- W2AlGeSi2 (space group Aem2), (100) surface, slab: large: RPBE adsorption energy of C by RPBE 1.66 eV, adsorption energy of O by RPBE -1.08 eV, adsorption energy of C less that of O by RPBE 2.74 eV
- Fe2(SO4)3 (space group R-3): HSE06 calculated least direct gap 3.80 eV
- B3 Gd1 N6 Sr3 (space group R-3m, #166): r2SCAN (remark: the magnetic order is undecided) largest atomic moment 6.89 μB, magnetisation 0.38 T, lead of parallel spins over the best other order 0.0 meV per magnetic atom
- B1 Bi1 Ca3 O3 (space group P63/mmc, #194): HSE06 calculated band gap 2.56 eV
- Sc2AlN (space group C2/c), neutral N vacancy: r2SCAN change of the net moment by a vacancy 0.00 μB
- Al11 In3 O18 (space group R32, #155): r²SCAN+rVV10 energy of formation -2.97 eV per atom
- 2H-aluminium phosphide: a fit to the RPA's screening (on r²SCAN's bands) inverse range of the screening 1.21 Å⁻¹
- tetragonal barium dioxide (space group I4/mmm, #139): DD-RSH-CAM with spin-orbit coupling calculated band gap 5.63 eV
- C5 Nb3 P6 Ta7 (space group P2/m, #10): r2SCAN energy of formation -0.79 eV per atom
- KNaAl2Te2S2 (space group C2/c), (001) surface, atoms: as cut: r²SCAN+rVV10 semilocal ionisation energy 5.23 eV, semilocal electron affinity 2.71 eV
- MnAg5In2 (space group Pmm2): r2SCAN net moment 0.52 μB per atom
- As5 Ga1 In4 (space group I-4, #82): HSEsol volume 26.5 Å³ per atom
- CdI2-type silicon(IV) sulfide: optB86b-vdW net moment 0.00 μB per atom
- Cs2 Mg2 O12 Pt1 Sb2 Ti1 (space group P2, #3): r2SCAN net moment 0.00 μB per atom
- Ag1 Cl31 Re8 Se8 Te8 (space group P1, #1): HSE06+D3 calculated band gap 2.14 eV
- As2 Se7 Sr10 (space group Pnnm, #58): HSE06 calculated least direct gap 1.64 eV, calculated band gap with spin-orbit coupling 1.60 eV
- GdLuO3 (space group Pnma): r²SCAN+U ΔSCF, scaled to measurement estimated energy of Ce³⁺'s lowest 4f-5d absorption 3.66 eV
- terbium disulfide (space group P21/c, #14): HSE06 (remark: 4f moments left out) net moment 0.00 μB per atom
- PtCdZn2 (space group I4/mmm): r2SCAN shear modulus 30 GPa, Young's modulus 83 GPa
- Ag16 Cd7 Ge8 Pd1 S32 (space group P1, #1): r²SCANh calculated band gap with spin-orbit coupling 0.87 eV, density 4.79 g/cm³, energy above competing phases 20 meV/atom
- Ba2 Bi1 O6 Sc1 (space group Fm-3m, #225): r²SCAN+rVV10 energy of formation -2.76 eV per atom
- LuAg3Sb2S6 (space group R-3): r²SCAN+rVV10 volume 25.7 Å³ per atom
- Ga2 O1 Ti6 (space group Fm-3m, #225): r2SCAN net moment 0.00 μB per atom
- CaLaN3 (space group Cmcm), interstitial He: r2SCAN binding energy of one added He atom -1.42 eV, volume that one added He atom takes up 8.4 Å³, change of the cell's net moment with one He atom added 0.00 μB
- 6H-carborundum(11-20) (space group P63mc, #186), atoms: as cut, against: water: band alignment (HSE06, as a correction to r²SCAN+rVV10) margin for making hydrogen at pH 7 by HSE06 0.73 eV, margin for making oxygen at pH 7 by HSE06 0.96 eV, limiting margin for splitting neutral water by HSE06 0.73 eV
- Gd1 La1 O6 U1 (space group P21/m, #11): r2SCAN calculated band gap 1.89 eV
- Al8 Mg3 Sr3 (space group Immm, #71): r2SCAN energy of formation -0.22 eV per atom
- vanadium(II) oxide (space group Pmmn, #59): r²SCAN+U calculated least direct gap 2.70 eV
- Ga1 Sb3 Sr3(110) (space group P21/c, #14): r²SCAN+rVV10 ionization potential 3.67 eV
- holmium digallide(11-21) (space group P6/mmm, #191): r2SCAN surface energy 1.39 J/m²
- InTa2WSe6 (space group P-6), (0001) surface: r2SCAN work function 4.36 eV
- CsCa3O (space group P4mm): PBEsol calculated band gap 0.00 eV